First-principles data

Ca3TeO6 [R-3], (21-34) surface by r2SCAN → surface energy 1.18 J/m^2
MnV2O4(001) surface [I41/amd] by r2SCAN → surface energy 1.41 J/m^2
rock salt indium phosphide(110) surface by r2SCAN → surface energy 0.62 J/m^2 [experiment: InP (F-43m): surface energy = 0.86 J/m² ((110) face, fracture surface energy)]
Ag2HgGeTe3S [Cm], (11-2) surface by r²SCAN+rVV10 → surface energy 0.39 J/m^2
CaMnO3 [Pnma], (120) surface by r2SCAN → surface energy 1.50 J/m^2
Zr2HgN(20-21) surface [P63/mmc] by r2SCAN → surface energy 1.70 J/m^2
Ba8Ca7CdMo8F56 [P1], (011) surface by r²SCAN+U → surface energy 0.50 J/m^2
CdSn2As2(112) surface [I41/amd] by r²SCAN+rVV10 → surface energy 0.52 J/m^2
defect chalcopyrite CdAl2Te4 [I-4], (110) surface by r²SCAN+rVV10 (remark: may be polar) → surface energy 0.60 J/m^2
LaZn3As3(100) surface [Pnma], differently terminated by r²SCAN+D4 → surface energy 0.63 J/m^2
CrGe (chromium monogermanide) [P213], (110) face by r2SCAN → surface energy 1.02 J/m^2
YPt7Sb2(118) surface [I4/mmm] by r2SCAN → surface energy 1.19 J/m^2
ZrTaNi6(010) surface [Pmma], spin polarization neglected by r2SCAN → surface energy 2.60 J/m^2
ZrAl2 (zirconium dialuminide) [Fd-3m], (110) face by r2SCAN → surface energy 1.78 J/m^2
ZrTaN(110) surface [P4/nmm] by PBEsol → surface energy 2.15 J/m^2
ScSn6Te8(01-15) surface [R-3] by r²SCAN+rVV10 → surface energy 0.17 J/m^2
La3AlS6 [Cmc21], (021) surface by r2SCAN → surface energy 0.61 J/m^2
AuTa11N12(11-20) surface [R32] by r2SCAN → surface energy 1.77 J/m^2
ZrW2(311) surface [Fd-3m] by PBEsol → surface energy 3.17 J/m^2
Fe5Pd7 [C2/m], (20-1) surface by r2SCAN → surface energy 1.71 J/m^2
BaZrO3 [I4/mcm], (110) surface by r2SCAN → surface energy 1.17 J/m^2
In5As3S3(001) surface [Cm] by r²SCAN+rVV10 (remark: may be polar) → surface energy 0.72 J/m^2
ScVB4(10-12) surface [P6/mmm] by PBEsol → surface energy 3.02 J/m^2
Cr3Si-type Nb3Os(211) surface by r2SCAN → surface energy 2.92 J/m^2
Ag2CuSbS4 [I-42m], (001) surface by r²SCAN+rVV10 → surface energy 0.52 J/m^2
ThGe2 (thorium digermanide) [Cmmm], (131) face by PBEsol → surface energy 1.20 J/m^2
Ni4B3(301) surface [Pnma], spin polarization neglected by r2SCAN → surface energy 2.49 J/m^2
Ba2Ca2Al15(01-15) surface [R-3m] by r2SCAN → surface energy 0.63 J/m^2
TlBa16Cu31O32 [C2/m], (310) surface by r2SCAN → surface energy 0.69 J/m^2
Sr3Mg2In9(012) surface [Immm] by r2SCAN → surface energy 0.59 J/m^2
Ti4VSi3(411) surface [I4/mcm] by r2SCAN → surface energy 2.33 J/m^2
Pt5ZnAl2(110) surface [Cmmm] by RPBE → surface energy 1.50 J/m^2